Simulation summary

formula	symmetry	case	theory	remark	result
monoclinic GaAlSc₆Si₄	C2/m, No. 12	+0.8% biaxial strain parallel to (001)	PBEsol	-	density of states within about 0.4 eV of the Fermi level 0.561 states/eV per atom; energy relative to the unstrained cell 1.854 meV/atom; mean in-plane stress, positive in tension 1.981 GPa
tetragonal SnPb$_{3}$	P$\bar{4}$m2	-	r²SCAN	-	density of states within about 0.4 eV of the Fermi level 0.229 states/eV per atom; highest zone-centre vibration of the computed cell 138.8 cm⁻¹; energy of mixing from Sn and Pb in the Fd-3m structure 21.57 meV/atom
barium nickelate (BaNiO₃)	Pm3̄m	-	PBEsol	-	density of states within about 0.4 eV of the Fermi level 1.055 states/eV per atom; highest zone-centre vibration of the computed cell 520.4 cm⁻¹; largest spin moment on one atom 0.525 μB
tetragonal V$_{6}$Mn$_{4}$CoPd	I4/mmm	-	r²SCAN	doubtful	density of states within about 0.4 eV of the Fermi level 0.754 states/eV per atom; spin polarisation near the Fermi level 17.66 %; largest spin moment on one atom 2.843 μB